Computed values

When SnZnO2 in P4mm (at 4 GPa) is calculated with SevenNet-0+D3(BJ) (machine-learned potential), the volume is 13.7 Å³/atom.